(100)-oriented YTi2Ir2 surface (space group I4/mmm, No. 139), film thickness 6.3 Å / PBEsol / workfunction 3.99 eV
(110)-oriented Co4Zn surface (space group I4/m, No. 87), film thickness 11.8 Å / HSE06 (remark: doubtful: the cells may be in different spin or electronic states, so their differences needn't come from the stated change) / workfunction 3.74 eV
(110)-oriented Sr8RhAu2 surface (space group C2/m, No. 12), film thickness 7.6 Å / PBEsol / workfunction 2.65 eV
(010)-oriented SnSi6C surface (space group Cm, No. 8), film thickness 9.1 Å / r2SCAN / workfunction 4.81 eV
(110)-oriented Ti3Zn2Ga surface (space group P4/mmm, No. 123), film thickness 5.9 Å / PBEsol / workfunction 3.95 eV
MgAl2B6, (10-10)-oriented slab, ~14 Å slab cut parallel to {11-20} of the hexagonal parent structure, with Ga occupying the outermost Al sites / HSE06 / workfunction 4.88 eV
(0001)-oriented V2WMo2 surface (space group R-3m, No. 166), film thickness 8.9 Å / MS-B86bl / workfunction 3.87 eV
(010)-oriented BaPdIn surface (space group C2/m, No. 12), film thickness 9.5 Å / r2SCAN / workfunction 3.08 eV